Computed values

## TaW3Si8 (tantalum tungsten silicide) (P4/mmm, No. 123), neutral Si-site vacancy (next to 5 Si, 2 Ta and 3 W), 24-atom simulation cell
r2SCAN results
DOS within ~0.4 eV of EF: 0.341 states/eV per atom

## heazlewoodite (nickel subsulphide), (0001) surface plane, 4.7 Å thick layer
PBE results
E_surf: 1.4 J/m^2

## CdZn4S5 (cadmium zinc sulfide) (R3m, No. 160)
MACE-MPA-0 (machine-learned potential) results
arithmetic mean of the Voigt and Reuss shear moduli: 26.63 GPa
E_VRH: 70.29 GPa
single-crystal elastic constant C11: 101.9 GPa
single-crystal elastic constant C12: 50.02 GPa
single-crystal elastic constant C13: 38.72 GPa
single-crystal elastic constant C33: 127.4 GPa

## Ga4PAsSb2 (Cm, No. 8)
PBEsol results
length of lattice vector a: 13.63 Å
cell length b: 4.126 Å
length of lattice vector c: 7.140 Å
density: 5.278 g/cm³
avg. NN distance rNN: 2.460 Å
conventional-cell β: 100.1 °

## 1T-hafnium disulphide, 2D sheet, layer number N = 1
HSE06 results
theoretical band gap: 2.0 eV
measured: bulk HfS2 (P-3m1): band gap = 1.96 eV

## SrCa (P4/mmm), neutral Ca vacancy, 32-atom cell
r2SCAN results
average displacement of first-nearest-neighbor atoms away from the defect site: 0.016 Å
maximum displacement of a host atom from its unrelaxed position: 0.103 Å

## Sn2Ge3Si3 (P1, No. 1), Bi incorporated on the Sn sublattice (next to 3 Si and 1 Sn), on 1 of 8 sublattice sites
r²SCAN+rVV10 results
remark: doubtful
ΔE_sub: 1.1 eV

## Sr2HfRuO6 (strontium hafnium ruthenium oxide) (I4/m, No. 87), N incorporated on the O sublattice (6-fold site), dopant: N, 16.7%
LAK results
DOS within ~0.4 eV of EF: 0.080 states/eV per atom
spin polarization near the Fermi level: 16.90 %
M_tot per cell: 2.998 μB
largest atomic spin magnetic moment: 1.772 μB

## tetragonal zirconium oxide, N incorporated on the O sublattice, on 1 of 16 sublattice sites
RPBE results
M_tot per cell: 1 μB
largest atomic spin magnetic moment: 0.538 μB

## NiAuCu2In2 intermetallic (P3m1, No. 156)
MACE-MPA-0 (machine-learned potential) results
single-crystal elastic constant C44: 20.20 GPa
ν_VRH: 0.404
longitudinal wave velocity of the polycrystalline aggregate: 3.637 km s⁻¹
vt (polycrystal): 1.461 km s⁻¹
Debye temperature ΘD from the average sound velocity: 196.1 K

## MgSnO2 (magnesium tin oxide) (P21/m, No. 11), (010) surface plane, 7.0 Å thick layer
r2SCAN results
IP: 4.7 eV

## indium gallium zinc oxide (R3m, No. 160), neutral O-site vacancy (next to 3 In and 1 Zn), 28-atom cell, chemical potentials of the pure elements
SevenNet-0+D3(BJ) (machine-learned potential) results
E_form: 4.8 eV

## In6Se5S (Cm, No. 8)
PBE+D3(BJ) results
length of lattice vector a: 11.84 Å
cell length b: 4.111 Å
length of lattice vector c: 13.43 Å
density: 6.062 g/cm³
avg. NN distance rNN: 2.661 Å
conventional-cell β: 110.8 °

## LaMnSi2 (lanthanum manganese silicide) (Cmcm, No. 63), (001) surface plane, 8.0 Å thick layer
r²SCAN+rVV10 results
DOS within ~0.2 eV of EF: 0.530 states/eV per atom
spin polarization near the Fermi level: -2.08 %
largest atomic spin magnetic moment: 3.155 μB

## 3R-molybdenum(IV) selenide, 2D sheet, number of layers: 4
PBE+D2 results
remark: doubtful
CBM depth below vacuum: 4.0 eV

## TiMoN2 (titanium molybdenum nitride) (P-3m1, No. 164), (10-10) surface plane, 9.8 Å thick layer
PET-MAD-S 1.6 (machine-learned potential) results
E_surf: 1.9 J/m^2

## Sc3InAlN5 (scandium indium aluminum nitride) (R3m, No. 160), neutral Sc-site vacancy (site 3 of 3), 30-atom simulation cell
PBE results
remark: doubtful: the moment doesn't fit the electron count, so bands are partly filled on this k-mesh
M_tot per cell: 0.677 μB
largest atomic spin magnetic moment: 0.053 μB

## trimagnesium diantimonide (C2/m, No. 12)
PBEsol results
remark: doubtful: the gap is so narrow that the bands may be crossed or inverted
theoretical band gap: 0.1 eV
measured: Mg3Sb2 (P-3m1): band gap = 0.82 eV (0 K)

## In2SeS (R3m, No. 160), 2D sheet, number of layers: 2
PET-OMAD-S+D3(BJ) (machine-learned potential) results
cleavage energy Ecl: 0.5 J/m^2

## InGaS2 (indium gallium sulfide) (R3m, No. 160), 2D sheet, layer number N = 1
r²SCAN+D3(BJ) results
remark: doubtful
IP: 6.5 eV

## Zn4Li4As3P (P-43m, No. 215)
LAK results
electron effective mass m*: 0.31 m₀

## MoWS2Se2 (Cm, No. 8), neutral W-site vacancy, 36-atom cell, chemical potentials of the pure elements
r²SCAN+D3(BJ) results
E_form: 6.3 eV

## WZ aluminium arsenide, (11-20) surface plane, 4.0 Å thick layer
PBE results
avg. NN distance rNN: 2.422 Å
geometric slab thickness excluding atomic radii: 2.455 Å
minimum atomic pair distance r_min: 2.422 Å

## GeSiN2O (Cm, No. 8), (010) surface plane, 6.0 Å thick layer
PBE results
CBM depth below vacuum: 4.8 eV